Computed values

| Formula | Functional | Remark | Result |
|---|---|---|---|
| BiFeO$_{3}$ (11$\bar{2}$0) (R3c)/Si (110) (Fd$\bar{3}$m) | r2SCAN+rVV10 | - | separation work 2.49 J/m²; minimum atom–atom distance between film and substrate 1.67 Å; interface dipole -0.557 eV |
| bilayer TiTe3 | r2SCAN+rVV10 | this method failed a lab check: work of separation | interfacial work of separation 0.406 J/m² |
| YOF (0001) (R$\bar{3}$m)/KLuS$_{2}$ (0001) (R$\bar{3}$m) | r2SCAN+rVV10 | - | separation work 0.275 J/m²; minimum atom–atom distance between film and substrate 2.93 Å; interface dipole 0.640 eV |
| Mg (0001) (P6$_{3}$/mmc)/Si$_{3}$N$_{4}$ (10$\bar{1}$0) (P31c) | r2SCAN+rVV10 | this method failed a lab check: work of separation | separation work 2.46 J/m² |
| BaSe$_{3}$ (100) (P$\bar{4}$2$_{1}$m)/CdS (0001)A (P6$_{3}$mc) | r2SCAN+rVV10 | - | separation work 0.826 J/m²; minimum atom–atom distance between film and substrate 2.66 Å; interface dipole -0.570 eV |
| Ta$_{2}$Ni (101) (I4/mcm)/NdS$_{2}$ (100) (P2$_{1}$/c) | r2SCAN+rVV10 | this method failed a lab check: work of separation | separation work 2.19 J/m² |
| Ti$_{3}$Al (10$\bar{1}$0) (P6$_{3}$/mmc)/W (100) (Im$\bar{3}$m), fit 2 | r2SCAN+rVV10 | - | separation work 5.15 J/m²; minimum atom–atom distance between film and substrate 2.49 Å; contact potential -0.139 eV |
| Nb (110) (Im$\bar{3}$m)/ZnPtF$_{6}$ (01$\bar{1}$2) (R$\bar{3}$) | r2SCAN+rVV10 | this method failed a lab check: work of separation | separation work 5.17 J/m² |
| InSe (0001) (R3m)/HfS$_{2}$ (0001) (P$\bar{3}$m1) | r2SCAN+rVV10 | - | separation work 0.217 J/m²; minimum atom–atom distance between film and substrate 3.50 Å; interface dipole -0.00691 eV |
| ZnPtF$_{6}$ (01$\bar{1}$2) (R$\bar{3}$)/PbBr$_{2}$ (001) (Pnma) | r2SCAN+rVV10 | - | separation work 0.273 J/m²; minimum atom–atom distance between film and substrate 2.53 Å; interface dipole 1.37 eV |
| TiN (100) (Fm$\bar{3}$m)/Tl$_{2}$BeF$_{4}$ (001) (Pnma) | r2SCAN+rVV10 | this method failed a lab check: work of separation | separation work 0.606 J/m² |
| P-62m Pd2Si(11-21) on I4/mmm Y2BiO2(101) | r2SCAN+rVV10 | - | separation work 1.37 J/m²; minimum atom–atom distance between film and substrate 1.74 Å; contact potential 1.38 eV |
| Pt (111) (Fm$\bar{3}$m)/PdHg (111) (P4/mmm) | r2SCAN+rVV10 | - | separation work 2.88 J/m²; minimum atom–atom distance between film and substrate 2.61 Å; contact potential 1.28 eV |
| Mg (0001) (P6$_{3}$/mmc)/PrPt$_{2}$ (111) (Fd$\bar{3}$m) | r2SCAN+rVV10 | - | separation work 2.31 J/m²; minimum atom–atom distance between film and substrate 2.69 Å; contact potential -0.0951 eV |
| RbMnF$_{3}$ (100) (Pm$\bar{3}$m)/Ge (100) (Fd$\bar{3}$m) | r2SCAN+rVV10 | - | separation work 0.505 J/m²; minimum atom–atom distance between film and substrate 2.03 Å; interface dipole -1.18 eV |
| Fm-3m SrO(100) on P42/nmc HfO2(100), fit 3 | r2SCAN+rVV10 | - | separation work 1.05 J/m²; minimum atom–atom distance between film and substrate 2.09 Å; interface dipole -1.83 eV |